First-principles data

Task: estimate the PBE result for beta′-NbRu (remark: doubtful: it includes the strain energy of another functional's geometry).
Answer: energy relative to the CsCl-type phase -25.85 meV/atom

Task: estimate the PET-MAD-S 1.6 (machine-learned potential) result for monoclinic CuZr (space group #8).
Answer: energy relative to the CsCl-type phase -51.65 meV/atom

Q: What does WC give for rhombohedral AgZn (space group #166) (remark: doubtful: it includes the strain energy of another functional's geometry)?
A: The energy relative to the CsCl-type phase is 18.30 meV/atom.

Q: What does r2SCAN+rVV10 give for L10 CoPt (space group P4/mmm) (remark: doubtful: it includes the strain energy of another functional's geometry)?
A: The energy relative to the CsCl-type phase is -107.2 meV/atom.

Q: What does EAM (force field) give for cubic AlCu (space group #221) (started as P4/mmm)?
A: The energy relative to the CsCl-type phase is 0.00 meV/atom.

Q: What does MACE-MPA-0 (machine-learned potential) give for rhombohedral NiTi (space group #166)?
A: The energy relative to the CsCl-type phase is 225.0 meV/atom.

Task: estimate the LDA (VWN) result for L10 iron platinum (remark: doubtful: it includes the strain energy of another functional's geometry).
Answer: energy relative to the CsCl-type phase -217.1 meV/atom

Q: What does r2SCAN+rVV10 give for TlI (space group F-43m)?
A: The energy relative to the CsCl-type phase is 211.2 meV/atom.

Q: What does EAM (force field) give for B19 TiPt (space group #51)?
A: The energy relative to the CsCl-type phase is -16.13 meV/atom.

Q: What does PBE give for hexagonal gallium bismide (space group #194) (remark: doubtful)?
A: The energy relative to the CsCl-type phase is 8.27 meV/atom.

Q: What does PET-OMat-S (machine-learned potential) give for YHg (space group Fm-3m)?
A: The energy relative to the CsCl-type phase is 249.9 meV/atom.

Q: What does RPBE give for TlCl (space group Cmcm) (remark: doubtful: it includes the strain energy of another functional's geometry)?
A: The energy relative to the CsCl-type phase is -35.66 meV/atom.

Task: estimate the MACE-MPA-0 (machine-learned potential) result for NiZn (space group R-3m) (started as C2/m).
Answer: energy relative to the CsCl-type phase 100.0 meV/atom